HfB2 (P6/mmm, #191), N_i, P_N2 = 1 bar, solid solution only, compounds not considered | PBEsol on rescaled r²SCAN geometries (remark: not checked against measurements) | log10 of the equilibrium concentration of dissolved N in atoms per host atom at 100 °C: -52.0 | log10 of the equilibrium concentration of dissolved N in atoms per host atom at 400 °C: -30.7 | log10 of the equilibrium concentration of dissolved N in atoms per host atom at 800 °C: -20.8